DFT results

compound; space group; functional; electronic density of states at the Fermi level N(EF) [per eV per atom]
CeHO; P4/nmm, #129; r²SCAN; 0.13
ZrSc5; Amm2, #38; r²SCAN; 1.12
Zr3CoNiAuAl3; P-6; r²SCAN; 0.33
SnPd9Ti2; P4/mmm, #123; r²SCAN; 0.14
Pd3CdO4; Pm-3n, #223; r²SCAN; 0.14
AgNi3Ti8; P4/mmm, #123; r²SCAN; 0.62
Ti3TaW; C2/m; r²SCAN; 1.19
Al2Fe3La; P6/mmm, #191; r²SCAN; 0.47
PtIrBa4; C2/c, #15; r²SCAN+rVV10; 0.65
Zn13Ti; C2/m, #12; r²SCAN; 0.32
Al9Pd3Y; R32, #155; r²SCAN; 0.16
Sc2MnFeGe2C; Cm; r²SCAN; 0.38